crystal; symmetry; method; remark; highest phonon wavenumber at q = 0 (without LO–TO splitting) [cm⁻¹]
Sc2GaAlO6; #146; MACE-MPA-0 (machine-learned potential); without LO-TO splitting; 655